Calculated properties

MoWSe6 [#99] by PET-OMAD-S (machine-learned potential) => lowest optical phonon frequency at Γ (imaginary shown as negative) -68.25 1/cm
Mn2Nb2Cr3Ru [#47] by MACE-MPA-0 (machine-learned potential) (remark: without LO-TO splitting) => highest phonon wavenumber at q = 0 (without LO–TO splitting) 276 1/cm